Computed values

Mg<sub>2</sub>ZnO<sub>3</sub> in P-6m2, uniaxial [1-100] strain of +2.4%, laterally clamped by MACE-MPA-0 (machine-learned potential) → energy relative to the unstrained cell 3.506 meV/atom, uniaxial stress, positive in tension 3.954 GPa
AuCdSn<sub>2</sub> in P-6m2, uniaxial strain ∥ [11-20]: +1.2% by SevenNet-l3i5 (machine-learned potential) → energy relative to the unstrained cell 0.171 meV/atom, uniaxial stress, positive in tension 0.179 GPa
KMgP in P4/nmm, ε<sub>biax</sub> = -4.5% in the (110) plane, all other strains zero by PBE → energy relative to the unstrained cell 27.58 meV/atom, mean in-plane stress, positive in tension -4.329 GPa
Zr<sub>3</sub>Ge<sub>3</sub>N<sub>8</sub> in R3, ε<sub>biax</sub> = -1% in the (0001) plane by PBEsol → energy relative to the unstrained cell 2.325 meV/atom, mean in-plane stress, positive in tension -2.833 GPa